DFT results

Calculations on Nb23ReAl8 [I-4m2] with DFT-PBEsol yield a N(E) within ~0.4 eV of EF of 1.190 states/eV per atom.
Calculations on ordered Cd0.8Mg0.2S0.2Te0.4Se0.4 [No. 12] with DFT-r2SCAN (remark: doubtful: the average over energy may be far from the value at the Fermi level itself, and can even change the other way) yield a N(E) within ~0.4 eV of EF of 0.214 states/eV per atom.
Calculations on vanadium at the Nb position in Nb4Mo5 [No. 139] (1/12 substitution) with DFT-PBEsol yield a N(E) within ~0.4 eV of EF of 0.605 states/eV per atom.
With r2SCAN+SOC, we obtain for a neutral Rh vacancy in Ta4Rh3 [P6/mmm] (28-atom cell) a N(E) within ~0.4 eV of EF of 0.739 states/eV per atom.
With DFT-HSE06, we obtain for Er at the Ti position (Er_{Ti}) in Ti2InN MAX phase (1/16 substitution) a N(E) within ~0.4 eV of EF of 0.427 states/eV per atom, a spin polarisation of the electronic states near the Fermi level of -15.71 %, a total spin magnetic moment of the cell of 1.311 Bohr magnetons and a maximum local spin moment of 2.518 Bohr magnetons.
Calculations on the neutral Y vacancy (V_{Y}) in Y3Au2Ag3 [No. 157] (periodic cell with 24 atoms) with r2SCAN+SOC yield a N(E) within ~0.4 eV of EF of 0.585 states/eV per atom.
Calculations on a neutral Al-on-Ru antisite (next to 6 Al and 3 U) in URuAl [P-62m] (27-atom cell) with TASK yield a N(E) within ~0.4 eV of EF of 1.190 states/eV per atom, a spin polarisation of the electronic states near the Fermi level of 48.97 %, a total spin magnetic moment of the cell of 21.5 Bohr magnetons and a maximum local spin moment of 2.418 Bohr magnetons.
Calculations on the neutral Pt vacancy (V_{Pt}) (site 2 of 7) in Pt7PdGe2Si6 [No. 6] (periodic cell with 32 atoms) with DFT-r2SCAN yield a N(E) within ~0.4 eV of EF of 0.242 states/eV per atom.
With rVV10, we obtain for a neutral Se vacancy (site 4 of 8) in Hf2ZrTiSe8 [P3m1] (36-atom cell) a N(E) within ~0.4 eV of EF of 0.416 states/eV per atom.
With DFT-HSE06, we obtain for MnPt4Ni4 [I4/mmm] a N(E) within ~0.4 eV of EF of 0.396 states/eV per atom, a spin polarisation of the electronic states near the Fermi level of -6.33 % and a maximum local spin moment of 4.121 Bohr magnetons.
With BEEF-vdW, we obtain for a neutral N interstitial in MnIr3 [I4/mmm] (32-atom cell) a N(E) within ~0.4 eV of EF of 0.947 states/eV per atom, a spin polarisation of the electronic states near the Fermi level of -2.03 %, a total spin magnetic moment of the cell of 0.780 Bohr magnetons and a maximum local spin moment of 2.736 Bohr magnetons.
With HSEsol, we obtain for the neutral Nb vacancy (V_{Nb}) (next to 2 Ge and 12 Nb) in Nb8Ge [No. 69] (periodic cell with 36 atoms) a N(E) within ~0.4 eV of EF of 0.742 states/eV per atom.
Calculations on a neutral Ta antisite on the Pd site (Ta_{Pd}) (site 4 of 4) in Y2TaPd9 [No. 123] (periodic cell with 24 atoms) with r2SCAN+rVV10+SOC yield a N(E) within ~0.4 eV of EF of 0.424 states/eV per atom.
Calculations on Cd at the Ir position (Cd_{Ir}) in A15 Mo3Ir (1/8 substitution) with DFT-PBEsol yield a N(E) within ~0.4 eV of EF of 1.020 states/eV per atom.
Calculations on La at the Hf position (La_{Hf}) (site 4 of 4) in Hf4TaSe5Te5 [No. 156] (1/12 substitution) with optB88-vdW yield a N(E) within ~0.4 eV of EF of 0.310 states/eV per atom.
Calculations on Ti at the Hf position (Ti_{Hf}) (10-fold site) in Hf3Te2 [No. 139] (dopant: Ti, 16.7%) with LDA+SOC yield a N(E) within ~0.4 eV of EF of 0.698 states/eV per atom.